DFT results

amorphous SiO₂ surface with a coverage of 4.1 OH/nm², etch step (*O)3SiF + NH3(g) → (*O)2SiF(NH2) + *OH (NH3 breaking the Si-O back bond), reacting Si: initial d(Si-F) = 1.58 Å, d(Si-O) = 1.60, 1.61, 1.63 Å, 1.61 Å bond broken, 1.45 nm² supercell
functional: transition-state theory on r²SCAN+rVV10
remark: this method missed its lab check on barriers; a higher saddle may lie on the way; one patch of a glass that a learned potential made; one site of one small amorphous model; the reference surface relaxed to a lower form; the surface is metastable, as it has a lower form
log10 of the reaction rate per free site in s⁻¹ from the gas phase at 1 Torr and 250 °C: -3.0
log10 of the reaction rate per free site in s⁻¹ from the gas phase at 1 Torr and 600 °C: -1.1
log10 of the elementary-step rate constant in s⁻¹ from the adsorbed state at T = 25 °C: -6.6
log10 of the elementary-step rate constant in s⁻¹ from the adsorbed state at T = 250 °C: 1.3
log10 of the elementary-step rate constant in s⁻¹ from the adsorbed state at T = 600 °C: 5.4

adsorbate-free c(4×4)β GaAs(001), reaction CBr4(g) → CBr3* + Br* (dissociative adsorption) at the two atoms of one dimer (bare As and bare As), for the centre dimer of a block in a cell of 1.28 nm²
functional: rev-vdW-DF2//r²SCAN+rVV10
remark: not checked against measurements
E(product) − E(separated reactants): -0.45 eV

gaseous AlHF, name: fluorohydridoaluminium
functional: PBE0-D3(BJ)//ωB97X-D3(BJ)
adiabatic IE: 7.87 eV

gas-phase ion-pair dissociation e⁻ + ZrH₂F → ZrHF⁺ + H⁻ + e⁻
functional: PBE0-D3(BJ)//ωB97X-D3(BJ)
remark: not checked against measurements
minimum energy thermochemically required for the reaction at 0 K: 9.51 eV

gaseous SeOF, name: fluorooxoselenium
functional: ωB97X-D3(BJ)
zero-point energy: 0.124 eV

SiMe3(OH) adsorbed on Ru(0001), with a quarter layer of O in hcp hollows (2×2), coverage 0.99 per nm², intact
functional: rev-vdW-DF2
remark: not checked against measurements
E_ads (negative for stable adsorption): -1.13 eV

bare MgO(100), etch step *MgF + HF(g) → *MgF-F + H (on 1 O) (HF splitting its H-F bond; once the site has reacted with 1 HF), 1.41 nm² cell
functional: HSE06-D3(BJ)//r²SCAN+rVV10
calculated electronic gap of the starting thin slab model, counting surface states: 4.92 eV
E_HOMO − E_vac of the slab before reaction: -6.66 eV
lowest unoccupied level of the slab relative to the vacuum level before reaction: -1.74 eV

oxidative addition Ru(CO)₄(g) + CH₄(g) → RuH(CH₃)(CO)₄(g)
functional: PBE0-D3(BJ)//ωB97X-D3(BJ)
remark: the same calculation in ωB97M-V missed its lab check on transition metals' reaction enthalpies
ΔrH(298 K): -17.7 kJ/mol

reaction Zn(C2H5)(acac)* → Zn(acac)* + C2H5* on Mo(110), acac: acetylacetonate
functional: optB88-vdW//rev-vdW-DF2
remark: the same calculation in rev-vdW-DF2 missed its lab check; a reactant or product has no intact minimum
forward activation barrier from the adsorbed reactant: 0.46 eV
apparent activation energy relative to the gas-phase reactant: -2.97 eV

gas-phase dissociative ionization e⁻ + Ni(OMe)2 → Ni(OMe) + OCH3⁺ (rearranged) + 2 e⁻
functional: ωB97M-V//ωB97X-D3(BJ)
remark: not checked against measurements
minimum energy thermochemically required for the reaction at 0 K: 10.75 eV

SiI3N(CH3)2 adsorbed on Mo/Si-terminated tetragonal MoSi2(110)
functional: detailed balance with unit sticking on r²SCAN+rVV10//rev-vdW-DF2
remark: the same calculation in rev-vdW-DF2 missed its lab check on binding energies
log10(k_des/s⁻¹) at 200 °C: -10.4
log10(k_des/s⁻¹) at 300 °C: -5.5
log10(k_des/s⁻¹) at 400 °C: -2.0

Si:In (Fd-3m, [In] = 2.3×10²⁰ cm⁻³, 0.463% of Si sites), without spin-orbit coupling, periodic arrangement of neutral dopant atoms, undoped bulk r2SCAN cell dimensions
functional: LAK on r²SCAN geometries
remark: the same calculation in HSE06 missed its lab check
optical effective mass of the undoped host at the same hole concentration in the rigid-band approximation: 0.349 m_e
unscreened Drude plasma frequency of the pure host with equivalent rigid-band hole doping: 0.953 eV

gas-phase ion-pair dissociation e⁻ + TiF₂Cl → TiFCl⁺ + F⁻ + e⁻
functional: PBE0-D3(BJ)//ωB97X-D3(BJ)
remark: not checked against measurements; an electronic state is unsure
minimum energy thermochemically required for the reaction at 0 K: 10.85 eV

NH₂/NH-terminated amorphous Si₃N₄ (4.3 NH₂/nm², 4.3 NH/nm²), reaction N-H* + HfCpCl3 → N-Hf(C5H5)Cl2* + HCl (HfCpCl3 = trichloro(cyclopentadienyl)hafnium) at a full inhibitor layer of acetic acid (bound by AcOH + NH2* → C2H3O2* + NH3; 4.3 per nm²), surface cell area 1.16 nm², p = 10 Pa
functional: transition-state theory on r²SCAN+rVV10
remark: not checked against measurements; its edge-sharing tetrahedra may be unusually reactive; one patch of a glass that a learned potential made; the slab has a lower form; with estimated vibrations
lg(A/s⁻¹) for the forward reaction of the adsorbed reactant, T = 250 °C: 13.1
decadic logarithm of the rate coefficient in s⁻¹ for reaction out of the adsorbed state at 250 °C: -4.0

4H-SiC, Oᵢ–Nᵢ complex, polytype 4H, total charge Q = -1, local symmetry Cs
functional: PBEsol at r²SCAN's lattice
bond length r(N–C) in the defect centre: 1.415 angstrom
bond length r(O–C) in the defect centre: 1.420 angstrom

a free-standing (001) film of 6 cation layers cut from polar orthorhombic (Pca21) HfO2, polar axis c, with 2 × (O replaced by NH) on each face per 26 Å² cell, faces named by its polarization as cut
functional: one-shot HSE06 on r²SCAN+rVV10 orbitals and geometries
remark: not checked against measurements; the film left that phase as it relaxed, and what it became depends on the search; sensitive to the arrangement of H; the k-mesh can miss a band edge
surface ionization energy at the positive end of the polarization: 5.53 eV
ionisation energy I of the surface with negative bound charge: 5.53 eV
electron affinity of the positive polar surface: 1.08 eV
depth of the conduction band minimum below the vacuum level of the negative polar face: 1.08 eV
calculated band gap (counting any surface states): 4.45 eV

H₃PO₄ attack on a SiF₃-OSiH₃ cluster representing SiO₂ with Si–O bond rupture in aqueous medium, 3 additional explicit H₂O, etchant at 1 mol L⁻¹, associative reaction path
functional: r²SCAN-D4/SMD//B3LYP-D4
remark: this method missed its lab check; the change with temperature is unreliable
log10 of the Eyring rate constant per bond (s⁻¹) at 80 °C and 1 M etchant: 4.9
log10 of the Eyring rate constant per bond (s⁻¹) at 160 °C and 1 M etchant: 4.3

the aqueous cleavage of the Hf-O bond of Hf(OH)3-OAl(OH)2(H2O) (a cluster model of doped or mixed HfO2) by HCl, 3 further explicit waters, etchant at 1 mol/L, its parts already together, a path on which the metal first binds the new group
functional: r²SCAN-D4/SMD//B3LYP-D4
remark: this method missed its lab check; the metal has fewer neighbors than in many solids, so may react far more easily than its film; the metal may hold too few waters; ωB97M-V's barriers on metals are below measured ones; forms with a further bridge, which can be much lower, were left out
maximum Gibbs energy rise from the reactants or any minimum to a later transition state at 25 °C: 53.9 kJ/mol
log10 of the Eyring rate constant per bond (s⁻¹) at 25 °C and 1 M preassociated etchant: 3.4

C in place of one Ti atom 2.2 Å below the Ti(0001) surface
functional: r²SCAN+rVV10 on rescaled rev-vdW-DF2 geometries
remark: the same calculation in rev-vdW-DF2 missed its lab check on pure metals; magnetic, but relaxed without spin; a whole plane shifted sideways, so it may depend on the slab's size; metastable, as a structure with a displaced host atom lies over 1 eV lower
E_sub (C from CH₄(g) − 2 H₂(g), Ti to Ti(s)): 1.96 eV

gas-phase reaction Se(OtBu)2 + H2O → Se(OH)(OtBu) + tBuOH
functional: ωB97M(2)//PBE0-D3(BJ)
remark: not checked against measurements; the barrier from the reactants' complex may be much higher
Δ‡H (one step, 298 K, from separated reactants): 135.6 kJ/mol

SeS + S⁻ channel of DEA to gaseous SeS₂
functional: CCSD(T)//ωB97X-D3(BJ)
remark: not checked against measurements
minimum energy thermochemically required for the reaction at 0 K: 0.30 eV

reaction Al(CH3)(Cp)* → Al(Cp)* + CH3* on Al/Rh-terminated RhAl(110)
functional: optB88-vdW//rev-vdW-DF2
remark: this method puts whole depositions too far uphill
reaction energy with each species adsorbed separately: 0.16 eV

ligand dissociation over Si-terminated NiSi₂(111) (*Ni(CH₃CH(CH₃)NC(CH₂)NCH(CH₃)CH₃) → *Ni + *CH₃CH(CH₃)NC(CH₂)NCH(CH₃)CH₃)
functional: harmonic transition-state theory on RPBE//rev-vdW-DF2
remark: no saddle was found on the path
log10 of the rate constant of the forward reaction in s⁻¹ at 200 °C: 13.0
log10 of the rate constant of the forward reaction in s⁻¹ at 300 °C: 13.1
log10 of the rate constant of the forward reaction in s⁻¹ at 400 °C: 13.1
log10 of the backward rate constant in site⁻¹ s⁻¹ at 300 °C and unit coverages: 12.4

gas-phase dissociative ionization e⁻ + CH2(SiMe3)2 → (CH3)3SiCHSi(CH3)3 + H⁺ + 2 e⁻, parent molecule: bis(trimethylsilyl)methane
functional: B2GP-PLYP-D3(BJ)//ωB97X-D3(BJ)
remark: not checked against measurements
minimum energy thermochemically required for the reaction at 0 K: 17.68 eV

a-In-Zn-O (cation ratio In:Zn = 2:1), In atom (bonded to 5 O; 2.61 Å from the defect) at an O vacancy holding one H (charge +1; as H on metal; the missing O was bonded to 4 In; nearest metals In at 2.1 Å, In at 2.2 Å, In at 2.6 Å, In at 3.0 Å and In at 3.5 Å)
functional: LAK on r²SCAN geometries
remark: such values missed their lab check, which had only other elements; a learned potential made the glass
QCC C_Q for In-115: 249 MHz

H₃PO₄ attack on a TaO(OH)₂-OTaO(OH)₂ cluster representing Ta₂O₅ with Ta–O bond rupture in aqueous medium, 3 additional explicit waters, etchant concentration 1 mol/L, via initial coordination of the entering group to the metal
functional: LC-ωPBE-D3(BJ)/SMD//B3LYP-D4
remark: this method missed its lab check; includes the metal's uptake of water; the metal may hold too few waters; forms with a further bridge, which can be much lower, were left out
free energy of the product complex with respect to the isolated reactants at 25 °C: -77.5 kJ/mol

second transition state in the aqueous cleavage of the Si-N bond of Si(NHSiH3)(NH2)2-NHSiH3 (a cluster model of silicon nitride) by HF with H3O⁺, 3 further explicit waters, etchant at 1 mol/L, its parts already together, associative path; at this point: Si-O forms
functional: ωB97M-V/SMD//B3LYP-D4
Wiberg index of the scissile Si–N bond to the leaving group: 0.74
IAO charge on the central Si atom: 1.78 e
leaving-nitrogen IAO charge: -1.19 e
Wiberg bond index (WBI) for the incipient Si–O bond: 0.12

RuAl (Pm-3m), interstitial H
functional: LAK + defect scattering theory
remark: not checked against measurements
specific residual resistivity (dilute limit): 0.708 μΩ cm per at.%

unsupported 5-cation-layer (111) slab cleaved from ferroelectric o-Hf₀.₅Zr₀.₅O₂ (Pca21), each surface takes up 4 O as peroxide per 45 Å² cell, polar direction c, Hf and Zr ordered in alternate layers
functional: one-shot HSE06 on r²SCAN+rVV10 orbitals and geometries
remark: not checked against measurements; includes the effect of the field from its faces' net charge
surface excess energy per unit area relative to the parent crystal and gaseous O₂ at 0 K, averaged over both sides: 2.313 J/m2
formation energy relative to monoclinic P21/c bulk and gas-phase O₂ at 0 K: 721.5 meV per cation
ΔE per O added as peroxide (from bare film + O₂, ΔE < 0 favourable): 0.721 eV

the fourth intermediate in the aqueous cleavage of the Si-N bond of Si(NH2)2(OH)-NHSiH3 (a cluster model of silicon nitride) by HF, 3 further explicit waters, etchant at 1 mol/L, associative path; at this point: adduct
functional: ωB97M-V/SMD//B3LYP-D4
Wiberg index of the scissile Si–N bond to the leaving group: 0.64
IAO charge on the central Si atom: 1.80 e
leaving-nitrogen IAO charge: -1.20 e
Wiberg bond index of the newly formed Si–F bond: 0.48

clean (100)-oriented TiN surface, reaction C4H9S* + H2O → BuSH + OH* at a full inhibitor layer of butanethiol (bound by BuSH → C4H9S* + ½ H2; 5.6 per nm²), surface cell area 1.78 nm², p = 10 Pa
functional: transition-state theory on r²SCAN+rVV10
remark: this method missed its lab check on layers' densities and losses; includes a rearrangement of the surface; the loss may only thin the layer
log10 of the net turnover frequency in s⁻¹ at 150 °C, neglecting competing reactions: 4.8
log10 of the net turnover frequency in s⁻¹ at 250 °C, neglecting competing reactions: 4.7
log10 of the net turnover frequency in s⁻¹ at 350 °C, neglecting competing reactions: 4.7
log10 of the net turnover frequency in s⁻¹ at 450 °C, neglecting competing reactions: 4.6

bare (111)-oriented Cu₂O surface, ordered monolayer of the sulfonic acid C8H18O3S (R-SO3H → RSO3* + H*, R = octyl, H* on a surface anion), surface density 3.23 molecules per nm², 1 in each cell
functional: rev-vdW-DF2
remark: not checked against measurements; a non-stoichiometric surface may be more stable; includes a rearrangement of the surface
SAM formation energy per molecule vs the unfunctionalized surface and gas-phase precursor (negative if exothermic): -2.65 eV
monolayer formation energy per unit area from the uncoated surface and the gas (negative if favourable): -8.5 eV/nm²